First-principles data

amorphous In-Ga-Zn oxide (In:Ga:Zn = 1:4:1), O atom (of a hydroxyl; neighbours Ga at 1.87 Å (which has 4 O), In at 2.37 Å (6 O); H at 0.970 Å; 0.97 Å from the defect) at interstitial H (charge -1; as a hydroxyl; nearest metals Ga at 2.4 Å, In at 2.7 Å, Ga at 3.0 Å, Ga at 3.3 Å and Ga at 3.4 Å) by LAK on r²SCAN geometries (remark: such values missed their lab check; a learned potential made the glass; metals trap two of the electrons, and in HSE06 such forms are almost never as stable as charge +1; includes a lasting rearrangement of the glass; the sign means little, as η is near 1) => C_Q (e²qQ/h) of ¹⁷O -6.54 MHz, EFG asymmetry parameter η 0.94
amorphous InGaZnO_x (In/Ga/Zn molar ratio 1/3/6), O atom (bonded to 4 Zn; 2.96 Å from the defect) at an O vacancy holding one H (charge -1; as H on metal; the missing O was bonded to 2 Ga and 2 Zn; nearest metals Zn at 1.8 Å, Zn at 2.2 Å, Ga at 2.7 Å, Ga at 3.1 Å and Ga at 3.4 Å) by DFT (r2SCAN) (remark: such values missed their lab check; a learned potential made the glass; it may ionize in a larger cell; metals trap two of the electrons, and in HSE06 such forms are almost never as stable as charge +1; the sign means little, as η is near 1) => C_Q (e²qQ/h) of ¹⁷O -1.26 MHz, EFG asymmetry parameter η 0.94
amorphous InGaO_x (In/Ga = 1/1), O atom (bonded to 2 In and 1 Ga; 3.76 Å from the defect) at interstitial H (charge -1; as H on metal; nearest metals Ga at 1.8 Å, In at 1.9 Å, In at 3.0 Å, In at 3.6 Å and In at 3.7 Å) by HSE06 on r²SCAN geometries (remark: such values missed their lab check; a learned potential made the glass; usually not the lowest form at this charge; includes a lasting rearrangement of the glass) => C_Q (e²qQ/h) of ¹⁷O -3.68 MHz
amorphous InZnO_x (In/Zn = 1/2), O atom (bonded to 2 In and 2 Zn; to 2 In and 3 Zn without the defect; 2.66 Å from the defect) at an O vacancy holding one H (charge +1; as H on metal; the missing O was bonded to 1 In and 3 Zn; nearest metals Zn at 1.7 Å, Zn at 2.0 Å, Zn at 2.3 Å, In at 2.8 Å and In at 3.1 Å) by HSE06 on r²SCAN geometries (remark: such values missed their lab check; a learned potential made the glass; includes a lasting rearrangement of the glass) => C_Q (e²qQ/h) of ¹⁷O 3.09 MHz
amorphous InGaO_x (In/Ga = 1/2), O atom (bonded to 1 In and 3 Ga; to 3 Ga without the defect; 3.55 Å from the defect) at an O vacancy (charge 0; the missing O was bonded to 1 In and 2 Ga; nearest metals Ga at 1.7 Å, In at 1.8 Å, Ga at 2.4 Å, Ga at 3.4 Å and Ga at 3.4 Å) by LAK on r²SCAN geometries (remark: such values missed their lab check; a learned potential made the glass; it may ionize in a larger cell) => C_Q (e²qQ/h) of ¹⁷O 2.09 MHz
amorphous In-Zn oxide (In:Zn = 2:1), O atom (bonded to 3 In; 2.93 Å from the defect) at an O vacancy holding one H (charge +1; as H on metal; the missing O was bonded to 2 In and 2 Zn; nearest metals Zn at 1.8 Å, Zn at 2.0 Å, In at 2.1 Å, In at 3.0 Å and In at 3.7 Å) by DFT (r2SCAN) (remark: such values missed their lab check; a learned potential made the glass; includes a lasting rearrangement of the glass) => C_Q (e²qQ/h) of ¹⁷O 4.14 MHz, EFG asymmetry parameter η 0.73
amorphous GaZnO_x (Ga/Zn = 2/1), O atom (bonded to 2 Ga and 2 Zn; 3.58 Å from the defect) at an O vacancy holding one H (charge +1; as H on metal; the missing O was bonded to 3 Ga; nearest metals Ga at 1.8 Å, Ga at 1.9 Å, Ga at 2.9 Å, Ga at 3.5 Å and Zn at 3.5 Å) by DFT (r2SCAN) (remark: such values missed their lab check; a learned potential made the glass) => C_Q (e²qQ/h) of ¹⁷O -4.42 MHz, EFG asymmetry parameter η 0.67
amorphous InGaZnO_x (In/Ga/Zn molar ratio 3/2/1), O atom (bonded to 2 In and 1 Ga; 3.01 Å from the defect) at an O vacancy (charge 0; the missing O was bonded to 3 In and 1 Ga; nearest metals Ga at 1.6 Å, In at 2.0 Å, In at 2.6 Å, In at 2.6 Å and In at 3.6 Å) by HSE06 on r²SCAN geometries (remark: such values missed their lab check; a learned potential made the glass) => C_Q (e²qQ/h) of ¹⁷O 6.32 MHz
amorphous InGaZnO_x (In/Ga/Zn molar ratio 4/1/1), O atom (bonded to 2 In and 1 Ga; 2.72 Å from the defect) at interstitial H (charge -1; as H on metal; nearest metals Zn at 1.6 Å, In at 2.4 Å, Ga at 2.9 Å, In at 3.0 Å and In at 3.0 Å) by HSE06 on r²SCAN geometries (remark: such values missed their lab check; a learned potential made the glass; usually not the lowest form at this charge) => C_Q (e²qQ/h) of ¹⁷O 3.49 MHz
amorphous In$_{2}$O$_{3}$, O atom (bonded to 4 In; 3.44 Å from the defect) at interstitial H (charge -1; as a hydroxyl; nearest metals In at 2.5 Å, In at 2.6 Å, In at 2.8 Å, In at 2.9 Å and In at 3.3 Å) by LAK on r²SCAN geometries (remark: such values missed their lab check; a learned potential made the glass; it may ionize in a larger cell; metals trap two of the electrons, and in HSE06 such forms are almost never as stable as charge +1) => C_Q (e²qQ/h) of ¹⁷O 1.19 MHz
amorphous InGaZnO_x (In/Ga/Zn molar ratio 2/1/2), O atom (bonded to 1 Ga and 3 Zn; 2.81 Å from the defect) at an O vacancy holding one H (charge +1; as H on metal; the missing O was bonded to 1 In, 1 Ga and 1 Zn; nearest metals Ga at 1.9 Å, Zn at 2.2 Å, Zn at 2.7 Å, In at 3.0 Å and Ga at 3.7 Å) by LAK on r²SCAN geometries (remark: such values missed their lab check; a learned potential made the glass) => C_Q (e²qQ/h) of ¹⁷O 3.98 MHz
amorphous InGaZnO$_{4}$, O atom (bonded to 1 In and 2 Ga; 3.89 Å from the defect) at an O vacancy holding one H (charge -1; as H on metal; the missing O was bonded to 1 In, 2 Ga and 1 Zn; nearest metals Ga at 1.5 Å, Zn at 1.7 Å, In at 2.4 Å, Ga at 2.5 Å and Ga at 2.9 Å) by LAK on r²SCAN geometries (remark: such values missed their lab check; a learned potential made the glass; it may ionize in a larger cell; metals trap two of the electrons, and in HSE06 such forms are almost never as stable as charge +1) => C_Q (e²qQ/h) of ¹⁷O 5.43 MHz